Computed values

Formula	System	Theory	Remark	Vacuum level shift relative to the unmodified surface, referenced to the electrostatic potential deep in the slab [eV]
tetragonal SrTiO3(001) with a SrO top layer, initially bare, after 7.4 HF per nm² are adsorbed	1.21 nm² supercell	HSE06//r2SCAN+rVV10	a rebuilt layer, which a real surface needn't reach	2.65